[PBEsol+DMFT] Co3Ag2Cu3 (P3m1): max. long-lived d moment (PM state) = 1.259 μ_B, max. d-shell μ_inst = 1.762 μ_B, quasiparticle mass renormalization = 2.949